First-principles data

r²SCAN gives the (100) surface of TaPd8 [I4/mmm] (12.4 Å film) a work function of 4.67 eV.
r2SCAN+SOC predicts that the (10-11) surface plane of Ir2Cu3 [R-3m, rhombohedral] (9.2 Å thick layer) has a work function of 4.92 eV.
r²SCAN gives the (10-10) surface plane of Ca3CuIn3Si2 [P-62m, hexagonal] (12.5 Å thick layer) a work function of 3.13 eV.
HSE predicts that a slab cut parallel to the (001) plane of HfZr2Rh3 (~15 Å thick, indexed on the ordered crystal's axes) has a work function of 4.04 eV.
GGA-PBEsol predicts that the (110) surface plane of Fe4Co3Pd [I4_1/amd, tetragonal] (6.1 Å thick layer) has a work function of 4.95 eV.
r2SCAN+D3(BJ)-ATM predicts that the (100) surface plane of Ca2AlF8 [C2/m, monoclinic] (13.1 Å thick layer) has a work function of 7.84 eV.
HSE predicts that the (001) surface plane of PtPd8 [I4/mmm, tetragonal] (3.9 Å thick layer) has a work function of 5.13 eV.
GGA-PBEsol predicts that a slab cut parallel to the (110) plane of La3Ag2Zn (approx. thickness: 11 Å, orientation: {110} (parent cubic basis), substitution: Y for outermost La) has a work function of 3.35 eV.
MVS predicts that a two-dimensional crystal of Hf2SiAsTe2 [P-4m2, tetragonal] (1-layer) (remark: doubtful) has a work function of 4.62 eV.
GGA-PBEsol predicts that the (0001) surface plane of NbMo3 [R-3m, rhombohedral] (5.5 Å thick layer) has a work function of 3.92 eV.
vdW-DF2 predicts that the (100) surface plane of ScTi2N2 [Immm, orthorhombic] (9.3 Å thick layer) has a work function of 3.58 eV.
HISS predicts that the (11-20) surface plane of Ba2CaAu [R3m, rhombohedral] (6.7 Å thick layer) has a work function of 2.47 eV.
r2SCAN+D3(BJ)-ATM gives the (100) surface of Ti2Nb5Mo [I4/mmm] (9.1 Å film) a work function of 4.59 eV.
r²SCAN gives the (110) surface plane of Sc2HfCu [P4/mmm, tetragonal] (4.4 Å thick layer) a work function of 3.14 eV.
GGA-PBEsol predicts that the (110) surface plane of HfPdCu [P4/mmm, tetragonal] (4.7 Å thick layer) has a work function of 4.24 eV.
TM predicts that the (100) surface of RuRh2Pt [I-4m2] (5.7 Å film) has a work function of 5.10 eV.